Calculated properties

| Compound | Symmetry | Method | E$_{f}$ [eV/atom] |
|---|---|---|---|
| orthorhombic Zn$_{5}$Au$_{7}$La | Imm2, orthorhombic | r2SCAN | -0.40 |